Formula & System & Functional & Remark & Result \\
\hline
amorphous In-Ga mixed oxide with a molar In-to-Ga ratio of 1:5 & Ga atom (bonded to 5 O; 3.85 Å from the defect) at interstitial H (charge -1; as H on metal; nearest metals Ga at 1.5 Å, Ga at 3.0 Å, Ga at 3.0 Å, Ga at 3.2 Å and Ga at 3.3 Å) & r2SCAN meta-GGA & such values missed their lab check; a learned potential made the glass; usually not the lowest form at this charge & ⁷¹Ga QCC (C_Q) -16.3 MHz; quadrupole asymmetry parameter η 0.75 \\
amorphous Ga-Zn mixed oxide with a molar Ga-to-Zn ratio of 1:1 & Ga atom (bonded to 4 O; 3.82 Å from the defect) at interstitial H (charge +1; as a hydroxyl; nearest metals Ga at 2.4 Å, Ga at 2.4 Å, Zn at 2.5 Å, Zn at 2.6 Å and Zn at 2.9 Å) & HSE06 on r2SCAN geometries & such values missed their lab check; a learned potential made the glass & ⁷¹Ga QCC (C_Q) 23.4 MHz \\
amorphous Ga-Zn mixed oxide with a molar Ga-to-Zn ratio of 5:1 & Ga atom (with a share of the trapped electrons; neighbours O at 1.92, 1.94 and 1.97 Å; nearest metal Ga at 2.48 Å; 1.56 Å from the defect) at an O vacancy with one H 2.9 Å away (charge -1; as H on metal; the missing O was bonded to 3 Ga; the metals nearest to the vacant site are Ga at 1.6 Å, Ga at 1.6 Å, Ga at 2.1 Å, Ga at 3.4 Å and Ga at 3.4 Å) & LAK on r2SCAN geometries & such values missed their lab check; a learned potential made the glass; metals trap two of the electrons & ⁷¹Ga QCC (C_Q) 29.7 MHz; quadrupole asymmetry parameter η 0.79 \\
amorphous In-Ga oxide (In:Ga = 1:2) & Ga atom (bonded to 4 O; to 5 O without the defect; 2.68 Å from the defect) at an O vacancy holding one H (charge -1; as H on metal; the missing O was bonded to 2 In and 1 Ga; nearest metals In at 1.9 Å, In at 1.9 Å, Ga at 1.9 Å, In at 3.3 Å and Ga at 3.5 Å) & LAK on r2SCAN geometries & such values missed their lab check; a learned potential made the glass; metals trap two of the electrons, and in HSE06 such forms are almost never as stable as charge +1 & ⁷¹Ga QCC (C_Q) 29.7 MHz \\
amorphous Ga-Zn oxide (Ga:Zn = 2:1) & Ga atom (bonded to 4 O at 1.80 to 1.99 Å), defect-free, quenched sample 4 & r2SCAN meta-GGA & such values missed their lab check; a learned potential made the glass & ⁷¹Ga QCC (C_Q) 27.5 MHz; quadrupole asymmetry parameter η 0.48 \\
a-Ga$_2$O$_3$ & Ga atom (bonded to 4 O; 3.78 Å from the defect) at an O vacancy with one H 2.3 Å away (charge -1; as H on metal; the missing O was bonded to 3 Ga; the metals nearest to the vacant site are Ga at 1.0 Å, Ga at 1.7 Å, Ga at 3.0 Å, Ga at 3.5 Å and Ga at 3.6 Å) & LAK on r2SCAN geometries & such values missed their lab check; a learned potential made the glass; metals trap two of the electrons; includes a lasting rearrangement of the glass & ⁷¹Ga QCC (C_Q) -27.9 MHz \\